DFT results

Compound & Space group & System & Functional & Calculated energy gap [eV] \\
\hline
Fe7Al2 & P-3m1 & - & SCAN+rVV10 & 0.00 \\
RbAlIn2I6 & R3 & - & PBEsol+U+SOC & 1.45 \\
orthorhombic ordered Cd0.4Hg0.6S0.6Se0.4 & Imm2 & under biaxial strain of +2.4% in the (001) plane & HSE06 & 0.65 \\
orthorhombic In5Sb3Te3 & Pmm2 & - & HSE06 & 0.41 \\
BaCo2Ge2 & I4/mmm & on the lattice of CaCo2Ge2 & HSE06 & 0.00 \\
trigonal HfSn3SSe7 & P3m1 & under biaxial strain of -1.2% in the (0001) plane & HSE06+D3(BJ) & 0.93 \\
tetragonal HfInN2 & P4/mmm & - & TM & 0.00 \\
tetragonal Nb2VRh & P4/mmm & under biaxial strain of +4.5% in the (001) plane & HSE06 & 0.00 \\
cubic Na6OTe2 & Fm-3m & - & PBEsol & 0.73 \\
CsAuCdSe2 & Cmme & -0.75% biaxial strain in the (001) plane & HSE06 & 2.69 \\
B2Al4AsSb5 & P3m1 & - & HSE06 & 0.43 \\
trigonal Sc3SbBi2 & P-3m1 & - & HSE03+SOC & 0.00 \\
Zr2PdIrCu2In2 & P-4m2 & - & HSE12s & 0.00 \\
Pb3Zn2Te5 & I-4m2 & on the lattice of Hg3Zn2Te5 & HSE06 & 0.41 \\
spinel ZnGa2O4 & Fd-3m & - & PBEsol & 2.50 \\
tetragonal Sr2Au2SSeF2 & P4mm & - & AM05 & 0.33 \\